Computed values

[SOGGA11] V₂FeCo₃ (C2, monoclinic): calculated band gap = 0.00 eV